| crystal | space group | system | method | remark | formation energy [eV] |
|---|---|---|---|---|---|
| La1 Na1 O8 W2 | C2 | neutral vacancy on the tungsten sublattice (V_{W}) (site 1 of 2), 24-atom simulation cell, with respect to the elemental phases | MS2 | doubtful: it includes the strain energy of another functional's geometry | 11.19 |
| I2 Pb1 | P63mc | neutral vacancy on the iodine sublattice (V_{I}) (site 1 of 4), 36-site supercell, μ_Pb at the Pb-rich limit | SevenNet-0+D3(BJ) (machine-learned potential) | - | 0.34 |
| hexagonal InGaO3 | - | neutral vacancy on the gallium sublattice (V_{Ga}), 30-atom simulation cell, with respect to the elemental phases | MACE-MPA-0 (machine-learned potential) | - | 8.68 |
| Pb1 Se2 Sn1 | P1 | neutral vacancy on the tin sublattice (V_{Sn}) (site 1 of 3), 24-atom simulation cell, with respect to the elemental phases | PET-OMAD-S (machine-learned potential) | - | 1.00 |